First-principles data

amorphous InGaZnO4 generated with a cooling rate of 270 K/ps, In atom (bonded to 5 O; to 6 O without the defect; 3.68 Å from the defect) at an O vacancy holding two H (charge +2; as one H on metal and a hydroxyl; the missing O was bonded to 1 In, 1 Ga and 2 Zn; nearest metals Ga at 1.8 Å, In at 2.1 Å, Zn at 2.4 Å, Zn at 2.5 Å and In at 3.5 Å) / r2SCAN (remark: such values missed their lab check, which had only other elements; a learned potential made the glass; the sign means little, as η is near 1) / ¹¹⁵In quadrupolar coupling constant C_Q: -210 MHz / EFG asymmetry parameter η: 0.93
non-crystalline In-Ga oxide of metal composition In:Ga = 3:1, In atom (bonded to 5 O; 3.93 Å from the defect) at an O vacancy holding one H (charge -1; as H on metal; the missing O was bonded to 3 In and 1 Ga; nearest metals Ga at 1.3 Å, In at 1.7 Å, In at 2.6 Å, In at 2.6 Å and In at 3.7 Å) / r2SCAN (remark: such values missed their lab check, which had only other elements; a learned potential made the glass; metals trap two of the electrons, and in HSE06 such forms are almost never as stable as charge +1) / ¹¹⁵In quadrupolar coupling constant C_Q: -153 MHz / EFG asymmetry parameter η: 0.26